First-principles data

orthorhombic GaAlZnV (space group Pmm2, No. 25) ((4,4) superlattice) was studied in DFT-PBEsol, where its density of states within about 0.4 eV of the Fermi level equals 0.572 states/eV per atom.
orthorhombic Ti6GeSb (space group Amm2, No. 38) ((1,1) superlattice) was studied in DFT-PBEsol, where its density of states within about 0.4 eV of the Fermi level equals 1.008 states/eV per atom.
Within DFT (r2SCAN), monoclinic RuTiZrHfN4 (space group Pm, No. 6) ((2,2) superlattice) is found to have a density of states within about 0.4 eV of the Fermi level of 0.245 states/eV per atom.
Hf3Ti3Te4Se2 (space group R32) (1 + 1 superlattice) was studied in hybrid DFT (HSE06), where its theoretical band gap equals 0.00 eV.
Within DFT (LDA), rhombohedral Cu3Cs2RbP2 (space group R-3m, No. 166) (remark: doubtful: it includes the strain energy of another functional's geometry) is found to have an energy of formation of -0.26 eV per atom.
Within MACE-MPA-0 (machine-learned potential), KRbEu2O4 (space group P2/m) (1 + 1 superlattice) is found to have a volume of 18.0 Å³ per atom.
cubic Co4ZrMg (space group F-43m, No. 216) was studied in PET-OMat-S (machine-learned potential), where its energy of formation equals -0.23 eV per atom.
trigonal PbSnTe2 (space group P-3m1, No. 164) ((3,3) superlattice) was studied in TASK, where its theoretical band gap equals 0.21 eV.
Within DFT-PBEsol, tetragonal Ag2BaSbAs (space group I4mm, No. 107) ((1,1) superlattice) is found to have a density of states within about 0.4 eV of the Fermi level of 0.383 states/eV per atom.
Within v2-sregTM, a nanosheet of NbTaCSe2 (bilayer, 180° twist, Se on top of C) (remark: doubtful) is found to have a work function of 5.15 eV.
Within hybrid DFT (HSE06), tetragonal CuRuPdHf (space group P4/mmm, No. 123) ((1,1) superlattice) is found to have a density of states within about 0.4 eV of the Fermi level of 0.392 states/eV per atom.
Within GAM, rhombohedral PbLiNaGeBr3Cl3 (space group R3, No. 146) ((1,1) superlattice) is found to have a volume of 30.8 Å³ per atom.
L10 RhV was studied in DFT-PBEsol, where its theoretical band gap equals 0.00 eV.
monoclinic WMoZr2Se8 (space group Pm, No. 6) ((2,2) superlattice) was studied in r2SCAN+D3(BJ), where its density of states within about 0.4 eV of the Fermi level equals 0.498 states/eV per atom.
AgAuCu2Co2Sn2 (space group Pmmm) (2 + 2 superlattice) was studied in DFT (r2SCAN) (remark: doubtful: the cells may be in different spin or electronic states, so their differences needn't come from the stated change), where its mean distance from Au to its 12 nearest neighbours equals 2.815 Å.
orthorhombic NiRhMo2 (space group Pmmn, No. 59) was studied in rSCAN (remark: doubtful: it includes the strain energy of another functional's geometry), where its energy of formation equals -0.09 eV per atom.